DFT results

Within r2SCAN, the (10-11) surface of TiAg2 (P6/mmm) (4.5 Å film) is found to have a calculated band gap of 0.00 eV.

The (100) surface of Na2UO4 (Pbam) (14.2 Å film) was studied in HISS+SOC, where its calculated band gap equals 4.15 eV.

Within HSE06, BaSr (I41/amd) is found to have a calculated band gap of 0.00 eV.

A thin (001)-oriented layer of intermetallic TiZnBi (thickness ≈ 14 Å, indexed as {001} in the underlying tetragonal cell, As substituted for the outermost Bi) was studied in HSE06, where its calculated band gap equals 0.00 eV.

Ta3Nb8 (C2/m) was studied in r2SCAN+SOC, where its calculated band gap equals 0.00 eV.

Within HSE06, a thin (10-10)-oriented layer of intermetallic Ca2MgIn6 (thickness: approx. 11 Å, indexing: ordered cell) is found to have a calculated band gap of 0.00 eV.

Within HSE06, the (11-20) surface of MgZn4S3Te2 (R3m) (8.0 Å film) is found to have a calculated band gap of 2.95 eV.

Within HSE06, a (10-10) film of Li3YAs2 (about 11 Å thick (on the ordered crystal's own axes), with Na for the outermost Li) is found to have a calculated band gap of 0.60 eV.

A (100) slab of Sn5Se5S (No. 12) (t_film = 18.3 Å) was studied in HSE06, where its calculated band gap equals 0.00 eV.

Within HSE12s, a (111) slab of intermetallic IrRh3 (No. 221) (t_film = 10.9 Å) is found to have a calculated band gap of 0.00 eV.

Within HSE06, intermetallic MnPt4Ni4 (No. 139) is found to have a calculated band gap of 0.00 eV.

Within rMS-RPBEl, a (001) slab of calcium tungsten nitride Ca2W2N5 (No. 12) (t_film = 11.4 Å) is found to have a calculated band gap of 0.00 eV.